First-principles data

* Ta3Co4Be7Si (Fm-3m, no. 225), (111) face: r2SCAN meta-GGA surface energy per unit area 2.8 J m-2
* Zn3In3GaAs4Te3 (R3, no. 146): r2SCAN+rVV10 heat of formation -0.4 eV per atom
* TiSi39C40 (Cm, no. 8): r2SCAN meta-GGA magnetic moment per atom 0.0 μB per atom
* Ag2MgSnO4 (C2/c): r2SCAN+rVV10 heat of formation -1.6 eV per atom
* LaTiN2 (Pmmn, no. 59): r2SCAN meta-GGA volumetric mass density 6.37 g/cm^3, energy relative to competing phases 22 meV atom⁻¹, cohesive energy per atom 6.26 eV per atom, DOS at the Fermi level 0.39 per eV per atom
* LaMg2Zn4 (I4/mmm, no. 139): r2SCAN meta-GGA volumetric mass density 5.51 g/cm^3, energy relative to competing phases 35 meV atom⁻¹, cohesive energy per atom 2.14 eV per atom, DOS at the Fermi level 0.37 per eV per atom
* α-nickel diarsenide, (010) face, spin-restricted: r2SCAN meta-GGA surface energy per unit area 0.9 J m-2
* Mg8InTe6Se3 (P1, no. 1): HSEsol computed bandgap energy 1.3 eV